Q: What does DD-PBE0 on HSE06 geometries give for the complex formed by scandium at the aluminum position and an aluminum vacancy (ScAl–VAl) in wurtzite aluminum nitride (space group No. 186) (charge -2, spin 1/2, about C1 symmetry, nucleus: N with 3 Al at 1.87 to 1.89 Å, with the most spin)?
A: The isotropic ¹⁴N hyperfine coupling a is 29.2 MHz, the axial ¹⁴N hyperfine coupling b (A∥ = a + 2b) is 37.5 MHz, the quadrupole coupling eQVzz/h of ¹⁴N is 5.48 MHz and the net spin on the atom (in its Voronoi cell) is 0.827 electrons.

Task: estimate the DD-PBE0 on HSE06 geometries result for the complex formed by fluorine at the oxygen position and scandium at the hafnium position (FO–ScHf) in monoclinic hafnia (space group No. 14) (charge -1, spin 1/2, on the O site with 3 Hf at a mean 2.08 Å, about C1 symmetry, nucleus: Hf with 7 O at 2.04 to 2.26 Å, 5.67 Å from the atom with the most spin) (remark: hardly checked against measurements for such a metal; the orbital term is left out, and may be large; the isotropic part lacks core polarization).
Answer: isotropic ¹⁷⁷Hf hyperfine coupling a 18.2 MHz and axial ¹⁷⁷Hf hyperfine coupling b (A∥ = a + 2b) -0.45 MHz

Q: What does r2SCAN+rVV10//rev-vdW-DF2 give for *Al(CH3)2 → *Al(CH3) + *CH3 on the Al-terminated (100) facet of NiAl (remark: this method puts whole depositions too far uphill)?
A: The reaction energy (each species adsorbed separately) is -0.79 eV.

Task: estimate the PBEsol + Kubo-Greenwood result for silver atoms randomly occupying molybdenum lattice sites in molybdenum (space group No. 229) (concentration of 3.0 per 100 host sites, no thermal vibrations, isotropic average).
Answer: residual resistivity 21.5 μΩ cm and residual resistivity per defect concentration 7.2 μΩ cm per % of sites

Task: estimate the LAK on r2SCAN geometries result for an H atom (neighbours Ga at 1.58 Å (which has 3 O), Ga at 1.77 Å (4 O); nearest O at 2.30 and 2.46 Å) at an O vacancy with two H 3.8 and 4.0 Å away (charge +1; as unbonded H and H on metal; the missing O was bonded to 3 Ga; the metals nearest to the vacant site are Ga at 1.7 Å, Ga at 2.1 Å, Ga at 2.5 Å, Ga at 3.0 Å and Ga at 3.4 Å) in amorphous gallium-zinc oxide (5:1 Ga:Zn) (remark: a learned potential made the glass; this form is never the stable one in HSE06).
Answer: net s spin on the atom (in its PAW sphere) 0.001 electrons

Q: What does GGA-PBEsol give for the complex formed by a vacancy and a fluorine interstitial defect (V_Ge–F_i) in α-germanium (at the measured lattice, charge -1, C1 but nearly Cs symmetry, local vibrational mode: the only one, mainly a stretch of Ge-F) (remark: the ground state's spin is unsure; another spin is lower in r2SCAN)?
A: The harmonic wavenumber (64-site cell, one k-point) is 516 cm-1.

Task: estimate the r²SCAN result for InAlP2 (P-4m2) with Si on 12.5% of the Al sites (1.4×10²¹ cm⁻³) (ordered alloy, periodic array of neutral dopants, at the undoped r2SCAN lattice) (remark: the same calculation in HSE06 missed its lab check).
Answer: change from spin-orbit coupling in the optical effective mass (undoped host with as many electrons in rigid bands) 1 %

Q: What does DD-PBE0 on HSE06 geometries give for Ga on Zr's site next to N on O's site in monoclinic ZrO2 (space group P21/c) (charge +1, spin 1/2, on the O site with 3 Zr at a mean 2.09 Å, about C1 symmetry, nucleus: Zr with 7 O at 2.01 to 2.38 Å and 1 N at 2.95 Å, 2.95 Å from the atom with the most spin) (remark: this charge is never the stable one)?
A: The quadrupole coupling eQVzz/h of ⁹¹Zr is -38.8 MHz and the net spin on the atom (in its Voronoi cell) is 0.005 electrons.

Q: What does RPBE give for diffusion of the pair of substitutional Cl and a vacancy on Si sites in bulk C54 TiSi2 (remark: the same calculation in r2SCAN missed its lab check)?
A: The migration barrier is 1.13 eV.

Task: estimate the HSE result for the complex formed by silver at the zinc position and an oxygen vacancy (AgZn–VO) in zincite (zinc(II) oxide) (charge +2, spin 1/2, about Cs symmetry, nucleus: Zn with 4 O at 1.96 to 1.98 Å, 3.52 Å from the atom with the most spin) (remark: the isotropic part lacks core polarization).
Answer: isotropic ⁶⁷Zn hyperfine coupling a -5.81 MHz and axial ⁶⁷Zn hyperfine coupling b (A∥ = a + 2b) 0.98 MHz

Q: What does r²SCAN give for Cr at the Σ5 (310)[001] symmetric tilt grain boundary in fcc Rh (substituting for Rh 1.8 Å from the boundary plane, one solute atom per 0.91 nm²) (remark: this method missed its lab check)?
A: The segregation energy from a substitutional site in bulk Rh (negative if bound) is 0.00 eV.

Task: estimate the LDA result for wurtzite AlN with Si on 6.25% of the cation sites and compensating vacancies on 2.08% of the cation sites ((0001) film at +2% biaxial strain, one quasi-random Al44Si3N48 cell, lowest unconstrained path found for polarization reversal in 48 formula units) (remark: not checked against measurements).
Answer: switching barrier 65.1 meV per formula unit